First-principles data

Q: What does r²SCAN give for dolomite-type SrSn(BO₃)₂?
A: The net magnetization is 0.00 μ_B/atom.

Q: What does r²SCAN give for BaAg2SiS4 (space group I-42m)?
A: The net magnetization is 0.00 μ_B/atom.

Q: What does r²SCAN give for HoTi₂Ga₄ (space group I4/mmm) (remark: 4f moments left out)?
A: The net magnetization is 0.00 μ_B/atom.

Q: What does r2SCAN+rVV10 give for calcite-type ScBO₃ (space group R-3c)?
A: The net magnetization is 0.00 μ_B/atom.

Q: What does HSE06 give for AgBi₅S₈ (space group F-43m)?
A: The net magnetization is 0.00 μ_B/atom.

Q: What does r2SCAN+rVV10 give for BaCd₂P₂ (space group P-3m1)?
A: The net magnetization is 0.00 μ_B/atom.

Q: What does r²SCAN give for Ba(BrO₃)₂·H₂O (space group C2/c)?
A: The net magnetization is 0.00 μ_B/atom.

Task: estimate the r²SCAN result for CrCoIr₂ (space group Pmm2) (remark: the magnetic order is undecided).
Answer: net magnetization 0.08 μ_B/atom

Q: What does r²SCAN give for CsBaPS₄ (space group Pnma)?
A: The net magnetization is 0.00 μ_B/atom.

Q: What does r²SCAN give for Hf₂Ta₂C₃ (space group R-3m)?
A: The net magnetization is 0.00 μ_B/atom.

Task: estimate the r²SCAN result for BeSO4 (space group I-4).
Answer: net magnetization 0.00 μ_B/atom

Task: estimate the r2SCAN+rVV10 result for CsTe₄ (space group P2₁/c).
Answer: net magnetization 0.00 μ_B/atom